Simulation summary

r²SCAN predicts that trigonal Ba₂Ni₃ (P3̄m1) (remark: the magnetic order is undecided) has a net magnetic moment μ of 0.09 μ_B/atom. As measured, LuSi2 (phase not stated) has a density of 7.8 g/cm³ (X-ray). r²SCAN predicts that orthorhombic LuSi₂ (Cmcm) has a ρ of 6.92 g cm⁻³, a signed distance to the hull of all other phases (positive above) of 75 meV per atom, a cohesive energy (E_coh) of 5.05 eV per atom and a N(EF) of 0.37 per eV per atom. HSE predicts that tetragonal CeThO₄ (I4₁/amd) has a calculated E_gap of 3.50 eV. r²SCAN gives orthorhombic CaB₂C₂ (Pbcn) a mean atomic volume of 11.2 Å³ per atom. r2SCAN+rVV10 with independent particles and r2SCAN+rVV10's gap, at long wavelengths gives tetragonal ordered Mg₀.₅Cd₀.₅SnP₂ (I4̄) a Δn(ω→0) in the IPA of 0.020 and a static refractive index in the independent-particle approximation of 3.11. GGA-PBEsol gives monoclinic Na₂H(OH) (Pm) a mean atomic volume of 11.7 Å³ per atom. HSE predicts that hexagonal Na₃H(CN₂) (P6₃/mmc) has a mean atomic volume of 13.9 Å³ per atom. PET-MAD, anharmonic (SCPH), on a structure that the potential relaxed and DFT didn't gives cubic Cs₂AcIO₆ (Fm3̄m) (temperature: 300) a static frequency of the softest supercell mode at room temperature from SCPH with an MLIP of 48 cm-1, a lowest static phonon frequency among unit-cell-doubling modes at room temperature from SCPH using a machine-learning interatomic potential of 70 cm-1, an anharmonicity measure σ^A at room temperature (SCPH, MLIP) of 0.21, a MLIP-based SCPH lattice vibrational free energy at room temperature of 15.5 meV per atom and a SCPH stabilisation temperature with a machine-learned force field of 0.0 K. PBEsol, of the electrons alone, at long wavelengths gives monoclinic LaBiNb₂O₈ (C2) a refr. index of 2.426 and a linear birefringence of 0.182. PBEsol with the coupling to phonons gives cubic Nb₆PbSb (Pm3̄) a linear specific heat coefficient of 48.12 mJ/(mol K²). a learned potential, Reuss's bound at 300 K, on a structure that the potential relaxed and DFT didn't gives tetragonal LuCo₄B₄ (P4₂/n) a bulk modulus in the Reuss approximation at room temperature computed with a machine-learned force field of 211 GPa. r2SCAN+D4 predicts that tetragonal Ge₅Te₂ (P4̄m2) has a net magnetic moment μ of 0.00 μ_B/atom. r²SCAN predicts that tetragonal Nb₃Re (P4/mmm) has a 300 K resistivity of 8-nm-wide square nanowires calculated with the r²SCAN functional of 15.5 μΩ-cm. r²SCAN predicts that orthorhombic Au₂PbP₂ (Cmcm) has a formation energy from the elements of -0.18 eV per atom. GGA-PBE gives orthorhombic RbBi₂F₇ (Cmm2) an electron effective mass of 0.96 m_e. r2SCAN+D4 gives hexagonal LiI₃ (P6̄2m) (nonmagnetic calculation) a mean atomic volume of 38.9 Å³ per atom. r2SCAN+D4 predicts that monoclinic WS₄ (C2) has an electron density-of-states effective mass of 1.61 m_e, a minimum energy separation to the next conduction band for states near the CBM of 0.00 eV, a lightest principal electron mass of 0.30 m_e, an interband spacing to the next-higher band at the electron band edge of 0.00 eV, a hole density-of-states effective mass of 1.95 m_e and a minimum VB1–VB2 splitting over states near the VBM of 0.30 eV. r²SCAN gives trigonal CuZn₄Al (P3m1) a mean atomic volume of 13.9 Å³ per atom. r²SCAN gives BaOs₄Sb₁₂ skutterudite a mean atomic volume of 24.4 Å³ per atom. r²SCAN gives orthorhombic Li₃MnCuAs₂ (Pmm2) a ρ of 4.53 g cm⁻³ and a cohesive energy (E_coh) of 3.08 eV per atom. vdW-DF3-opt2 gives monoclinic KTlO (C2/m) a calculated smallest valence-to-conduction band separation at the same k-point of 1.70 eV. GGA-PBEsol predicts that TlWO3 (Pm-3m) has a ρ of 11.56 g cm⁻³ and a N(EF) of 0.21 per eV per atom. HSE gives monoclinic HgTaO₃ (C2/m) a net magnetic moment μ of 0.00 μ_B/atom. r²SCAN predicts that tetragonal NbMoSb (I4/mmm) has a formation energy from the elements of -0.08 eV per atom. r²SCAN gives Ag5Au3S4 (R-3m) (gap: HSE06, wavelength: 800, thickness: 500) a calculated EP at the smallest direct gap of 0.00 eV. vdW-DF3-opt2 predicts that tetragonal YSeS (P4/nmm) has a ρ of 5.27 g cm⁻³, a signed distance to the hull of all other phases (positive above) of 24 meV per atom and a N(EF) of 0.18 per eV per atom. TASK gives orthorhombic ordered Ba₀.₅Sr₀.₅Br₂ (Pmc2₁) a calculated TASK band gap indirectness (E_dir − Eg) of 0.03 eV. r2SCAN+rVV10 predicts that hexagonal GeNb₃S₆ (P6₃/mcm) has a net magnetic moment μ of 0.00 μ_B/atom. GGA-PBE gives HfBe4Zn (P-6m2) a ρ of 6.86 g cm⁻³, a signed distance to the hull of all other phases (positive above) of 89 meV per atom, a cohesive energy (E_coh) of 3.87 eV per atom and a N(EF) of 0.28 per eV per atom. r²SCAN gives tetragonal CoCu (P4/mmm) a net magnetic moment μ of 0.94 μ_B/atom. HSE06 with spin-orbit coupling predicts that orthorhombic Cu₂ZnTiTe₄ (Pmn2₁) has a calculated E_gap of 1.14 eV. r²SCAN predicts that hexagonal Zr₄N₃S (P6₃/mmc) has an ω_log (r2SCAN) of 27.1 meV, an intrinsic London penetration depth calculated with r²SCAN of 57 nm, a coherence length ξ of the defect-free superconductor calculated with the r2SCAN functional of 119 nm, a Fermi-surface variation of the superconducting energy gap Δ calculated with r2SCAN of 26 % and a twice the first moment of the Eliashberg function α²F(ω) in r2SCAN of 723 meV².